Simulation summary

triclinic Pd7In5 [P-1, No. 2] by DFT-r2SCAN -> mass density 10.73 g/cm³, cohesive energy per atom 3.95 eV atom⁻¹, DOS at the Fermi level 0.361 per eV per atom